Q: What does DFT-HSE06 give for Ca4AsP11 (P1)?
A: The calculated direct band gap is 1.965 eV.

Task: estimate the DD-r2SCANH result for strontium hexafluoroplumbate (P312).
Answer: calculated direct band gap 9.354 eV

Task: estimate the PBEsol+U result for ZnCuAgSiSe4 (I-4) ((100)-plane biaxial strain: +1%).
Answer: calculated direct band gap 0.513 eV

Task: estimate the DFT-HSE06 result for Al5PAsSb3 (Imm2) (at a pressure of 1 GPa).
Answer: calculated direct band gap 1.536 eV

Q: What does DFT-HSE06 give for TlPbCsCl6 (P312) ((11-20)-plane biaxial strain: -1%)?
A: The calculated direct band gap is 3.154 eV.

Task: estimate the HISS result for Ba3Hf2TiO9 (P-3m1).
Answer: calculated direct band gap 5.182 eV

Q: What does DFT-HSE06 give for spinel magnesium indium oxide?
A: The calculated direct band gap is 3.555 eV.

Task: estimate the ωB97X result for Al2InN3 (P-3m1).
Answer: calculated direct band gap 9.104 eV

Task: estimate the DFT-HSE06 result for CaBi2SnO6 (R3) (at 6 GPa).
Answer: calculated direct band gap 4.274 eV

Task: estimate the DD-RSH-CAM+SOC result for Ag2ZnSiS2Se2 (Fmm2) (on the lattice of Ag2CdSiS2Se2).
Answer: calculated direct band gap 1.849 eV

Task: estimate the HSE12 result for SnSrBa (P4/nmm).
Answer: calculated direct band gap 0.664 eV

Q: What does DFT-HSE06 give for Ga3In2P2As3 (R3m)?
A: The calculated direct band gap is 0.889 eV and the harmonic mean of the directional hole effective masses is 0.180 mₑ.

Task: estimate the DFT-r2SCAN result for SrAl2Te4 (I422) (-2.25% biaxial strain in the (001) plane, other dimensions held).
Answer: calculated direct band gap 1.968 eV

Q: What does DFT-HSE06 give for NbAgRb2O4 (I-42m)?
A: The calculated direct band gap is 3.643 eV, the harmonic mean of the directional hole effective masses is 2.035 mₑ, the elastic stiffness constant C11 is 42.66 GPa, the elastic stiffness constant C12 is 34.28 GPa, the elastic stiffness constant C13 is 31.73 GPa and the elastic stiffness constant C33 is 86.22 GPa.

Task: estimate the B1WC result for Mg3CdSTe3 (R3m).
Answer: calculated direct band gap 2.504 eV

Task: estimate the DFT-HSE06 result for GeO2 (Pbca).
Answer: calculated direct band gap 4.184 eV
Experimentally, GeO2 (rutile, P42/mnm) has a band gap of 4.68 eV.